Calculations on LaAgPb [P6₃mc] with HISS yield a calculated energy band gap of 0.00 eV.

With DFT-LDA, we obtain for Rb₂InCuCl₆ [Fm-3m] a calculated energy band gap of 0.00 eV.

With r2SCAN meta-GGA, we obtain for ordered Al₀.₅Ga₀.₅N [R3m] (m/n superlattice, m = 2, n = 2) a calculated energy band gap of 3.05 eV.

Calculations on HfCoNiSi₃ [R3m] with DFT-LDA yield a calculated energy band gap of 0.00 eV.

Calculations on Rb₂AgAuC₄ [Pmmm] (m/n superlattice, m = 1, n = 1) with HSE06 hybrid DFT yield a calculated energy band gap of 3.27 eV.

Calculations on CdZn₂Bi₂ [P-3m1] with WC yield a calculated energy band gap of 0.00 eV.

With DFT (PBEsol), we obtain for Sn₂Pb₂SSeTe₂ [R3m] (m/n superlattice, m = 2, n = 2) (remark: doubtful: the gap is so narrow that the bands may be crossed or inverted) a calculated energy band gap of 0.02 eV.

With DFT (PBEsol), we obtain for Zr4SeS [C2/m] a calculated energy band gap of 0.00 eV.

With HSE06 hybrid DFT, we obtain for La₄MgAgPb₂ [P4/nmm] (m/n superlattice, m = 2, n = 2) a calculated energy band gap of 0.00 eV.

With BEEF-vdW, we obtain for ScInTeSe [Pm] (m/n superlattice, m = 1, n = 1) a calculated energy band gap of 0.00 eV.

With HISS+SOC, we obtain for Ta₂Ti₂WRu₃ [P4mm] (m/n superlattice, m = 2, n = 2) a calculated energy band gap of 0.00 eV.

With r2SCAN meta-GGA, we obtain for LuScCu₂Si₂ [P-6m2] (m/n superlattice, m = 2, n = 2) a calculated energy band gap of 0.00 eV.

With HSE06 hybrid DFT, we obtain for O1-LiTiS₂ a calculated energy band gap of 0.00 eV.

With HISS, we obtain for NbMoS₄ [R3m] (m/n superlattice, m = 2, n = 2) a calculated energy band gap of 0.00 eV.

With HSE06 hybrid DFT, we obtain for AlAg [P-6m2] (m/n superlattice, m = 3, n = 3) a calculated energy band gap of 0.00 eV.

Calculations on BaLa₂Co [R3m] with r2SCAN meta-GGA yield a calculated energy band gap of 0.00 eV.